Simulation summary

Task: estimate the rev-vdW-DF2 result for the band of the bend of CH bonded to two C and Ru (mixed with the C-C stretch of CH bonded to two C and Ru; the 4th highest in wavenumber of 5 such; 2 modes per cell) at the reacting site after the step O-H* + RuCp2 → O-Ru(C5H5)* + CpH on low-cristobalite SiO2(101) (single-silanol coverage: 4.9 nm⁻²) (in-plane cell area of 1.6 nm²) (remark: such values missed their lab check in r2SCAN+rVV10; the product may have lower forms).
Answer: harmonic vibrational frequency (intensity-weighted average) 964 1/cm

Q: What does r²SCAN with a full core hole give for an O atom (neighbours Ga at 1.82 Å (which has 4 O), In at 2.08 Å (5 O), In at 2.18 Å (5 O)) in InGaZnO4 (amorphous, low density, 4.75 g/cm³) (sample 1, generated by quenching, no defect introduced, smeared by 1 eV, energy axis anchored to the peak position measured for ZnO) (remark: not checked against measurements; a learned potential made the glass)?
A: The O K-edge σ_abs at peak 1 of 5 is 0.82 Mb, the O K-edge XANES peak height (absolute cross section, 2nd of 5 peaks) is 0.91 Mb, the photoabsorption cross-section σ at the 3rd of 5 O K-edge peaks is 0.65 Mb, the peak absorption cross section σ_peak at the oxygen K edge (4th peak out of 5) is 0.66 Mb and the peak absorption cross section σ_peak at the oxygen K edge (5th peak out of 5) is 0.55 Mb.